Calculations on CH3CH2CH2CH3_ads → CH3CH2CH2CH2_ads + H_ads on aluminum-terminated theta-phase CuAl2(001) with harmonic transition-state theory on optB88-vdW//rev-vdW-DF2 (remark: the same calculation in rev-vdW-DF2 missed its lab check on barriers) yield a log10 of the forward rate constant in s⁻¹ at 200 °C of -2.4, a log10 of the forward rate constant in s⁻¹ at 300 °C of 0.1, a log10 of the forward rate constant in s⁻¹ at 400 °C of 1.9, a log10 of the reverse reaction rate per site in s⁻¹ at unit coverages and 300 °C of 1.8 and a log10 of the reactive sticking coefficient at 300 °C of -11.7. Calculations on single Pb atom on Se-deficient freestanding monolayer 1H-MoSe2, one Se atom removed from the top surface with RPBE on r2SCAN+rVV10 geometries (remark: the same calculation in r2SCAN+rVV10 missed its lab check) yield a depth of the deepest binding site below the free-atom energy (positive if bound) of 2.41 eV and an energy at the penetration transition state, referenced to the free atom of 3.98 eV. With BEEF-vdW on rescaled rev-vdW-DF2 geometries, we obtain for a single hafnium atom substituted into the molybdenum lattice 2.1 Å beneath the (110) face (remark: the same calculation in rev-vdW-DF2 missed its lab check on pure metals) an energy to replace one molybdenum atom with hafnium using the elemental solids as reservoirs of -0.40 eV and an energy change on moving the impurity to this site from an equivalent site 4.4 Å below the surface of 0.07 eV. Calculations on Ru(CH2CHCH2)2(cod) adsorbed on Ru(0001) (cod: 1,5-cyclooctadiene) with detailed balance with unit sticking on optB88-vdW//rev-vdW-DF2 (remark: the same calculation in rev-vdW-DF2 missed its lab check on binding energies) yield a common logarithm of the desorption rate coefficient k_des in s⁻¹ at 200 °C of 1.6, a common logarithm of the desorption rate coefficient k_des in s⁻¹ at 300 °C of 4.3 and a common logarithm of the desorption rate coefficient k_des in s⁻¹ at 400 °C of 6.2. With PBE0-D3(BJ)//ωB97X-D3(BJ), we obtain for the gas-phase dissociative ionization e⁻ + ZnH(iPr) → ZnH⁺ + iPr + 2 e⁻ (remark: not checked against measurements) a thermochemical onset at 0 K of 10.41 eV. With DD-PBE0 on HSE06 geometries, we obtain for the point defect Cr(Si) in β-silicon nitride [P63/m] (charge -1, spin 3/2, about Cs symmetry, nucleus: Si with 4 N at 1.68 to 1.75 Å, 3.01 Å from the atom with the most spin) (remark: the isotropic part lacks core polarization) a ²⁹Si a_iso of -5.46 MHz and an anisotropic ²⁹Si hyperfine constant b (A∥ = a + 2b) of -0.70 MHz. With PBEsol ΔSCF on r2SCAN+rVV10 geometries, we obtain for an N atom (in C12H34N4Zr; bonded to 2 C and Zr; one of 2 alike) of reacted Zr(NEtMe)4 (turned into C12H34N4Zr (with H2 from the slab, on O)) on amorphous SiO2 with a surface OH density of 4.1 nm⁻² (at a coverage of 0.69/nm²) (remark: not checked against measurements; one small patch, and a learned potential made the glass; the surface is metastable, as it has a lower form; other products may be lower) a N 1s binding energy shift relative to N bonded to 2 C and Zr in gas-phase TEMAZ of 1.11 eV. With PBEsol on r2SCAN+rVV10 geometries, we obtain for Al substituting for Hf paired with an O vacancy at the 180° domain wall on (010) in polar orthorhombic (Pca2₁) HfO2 (Pbca-like DW, reversed tetragonal mode, in-register polar layers, q = +1, pair at nonpolar parent positions (0, 0, 0) and (0.25, -0.25, -0.25), O site (CN = 3), A_DW = 53 Å² per pair, DW motion via the through-cation-plane O path) (remark: not checked against measurements) an intrinsic domain-wall motion barrier (no defect) for the same wall area of 0.806 eV. Calculations on gaseous SnF3(NH2)⁻ (doublet, anion of: amidotrifluorotin) with ωB97X-D3(BJ) yield a Sn partial atomic charge (Hirshfeld) of 0.42 e, a lowest net atomic charge on F from Hirshfeld population analysis of -0.41 e, a highest Hirshfeld charge on any F atom of -0.36 e, an amido ligand charge (Hirshfeld) of -0.24 e, a spin population (Hirshfeld) of the tin atom of 0.62 and a lowest integrated spin density on a single F atom (Hirshfeld partitioning) of 0.05. Calculations on the reaction AsFBr(g) + e⁻ → AsBr⁻(g) + F(g) with PBE0-D3(BJ)//ωB97X-D3(BJ) (remark: not checked against measurements) yield a thermochemical onset at 0 K of 2.91 eV. With r2SCAN+rVV10, we obtain for one Sn atom on a suspended graphene membrane with a four-atom pore made by removing one C and the three atoms bonded to it (remark: this method missed its lab check; a lower path may be missing) an energy at the penetration transition state, referenced to the free atom of -0.72 eV, an energy relative to bulk Sn at the transition state for passing through of 2.67 eV and a transition-state energy for passing through the sheet, relative to an adatom on the pristine sheet of -0.26 eV. With HSE, we obtain for V_O in a-In-Zn-O (In:Zn = 2:1) (E_F at the CBM, referenced to ½O2) (remark: a learned potential made the glass; not checked against measurements) a σ over samples of min E_f + E_m (long-range), charge +2 of 0.17 eV. With r2SCAN + Landauer transport, we obtain for the asymmetric Σ75 CSL boundary (3 -4 0)/(2 -11 10) (52.2°) with F solute atoms in BCC W (lowest arrangement found, 2.66 solute atoms per nm²) (remark: this method missed its lab check on pure metals' clean boundaries; the solute changed the boundary's structure) a ΔRA relative to the clean boundary of 0.070 fΩ m², a RA of 1.70 fΩ m², a mean probability of electron backscattering into the (3 -4 0) grain for incidence from that grain of 57.9 %, a mean probability of electron backscattering into the (2 -11 10) grain for incidence from that grain of 58.3 % and a Landauer conductance divided by cross-sectional area of 0.3421 ×10¹⁵ S/m². Calculations on wurtzite GaN with Mg on 33.3% of the cation sites and Nb on 16.7% of the cation sites (stress-free, one quasi-random Ga24Mg16Nb8N48 cell) with GGA-PBEsol (remark: not checked against measurements) yield an electromechanical coupling factor kt² of 11.7 %. Calculations on a Ga atom (bonded to 4 O; 3.08 Å from the defect) at interstitial H (charge -1; as H on metal; nearest metals Zn at 1.6 Å, Zn at 1.8 Å, Ga at 2.8 Å, Ga at 2.9 Å and Ga at 3.1 Å) in amorphous gallium zinc oxide with an atomic Ga:Zn ratio of 1:2 with HSE06 on r2SCAN geometries (remark: such values missed their lab check; a learned potential made the glass; usually not the lowest form at this charge) yield a ⁷¹Ga C_Q of -14.6 MHz. With LDA on r2SCAN+rVV10 geometries, we obtain for an antipolar o-ZrO2 (010) film (Pbca, freestanding, 6 cation layers thick) (indices defined for lattice constants 10.1, 5.3, 5.1 Å, nothing adsorbed) (remark: not checked against measurements) a γ_surf (mean of both faces) of 1.8 J/m^2, a total energy relative to the bulk m-phase (P21/c) of 505.4 meV per cation, a parent bulk phase energy with the monoclinic (P21/c) bulk set to zero of 26.4 meV per cation and a vacuum-level difference ΔE_vac between the two sides (absolute value) of 0.00 eV.